Calculated properties

crystal & space group & case & functional & result \\
\hline
Ta₈W & P3̄1m, trigonal & - & r²SCAN+rVV10 & Wulff-averaged surface energy 3.03 J m-2; fractional area of the dominant set of symmetry-equivalent faces on the Wulff polyhedron 39 %; equilibrium crystal shape (ECS) flatness 1; elongation of the Wulff polyhedron 1.01; sphericity Ψ of the equilibrium particle shape 0.95; 5 nm particle formation energy 0.403 eV atom⁻¹ \\
Rb₃Ti₈O₁₇ & Cm, monoclinic & - & r2SCAN & E_form -3.15 eV atom⁻¹ \\
ordered Mg₀.₅Zn₀.₅O & Pmmn, orthorhombic & - & r²SCAN+rVV10 & E_form -2.31 eV atom⁻¹ \\
CsNaPdTe₂ & Imm2, orthorhombic & - & r²SCAN+rVV10 & E_form -0.80 eV atom⁻¹ \\
SrLaPSe & P4/mmm, tetragonal & - & HSE06 & E_form -1.96 eV atom⁻¹ \\
La3Bi2Se & P-3m1 & (10-12) surface & r²SCAN+rVV10 & surface formation energy 0.65 J m-2 \\
HgUO₄ & Cmmm, orthorhombic & - & r2SCAN & E_form -2.29 eV atom⁻¹ \\
Ir₂Al₂Si & P3̄m1, trigonal & - & r2SCAN & E_form -0.80 eV atom⁻¹ \\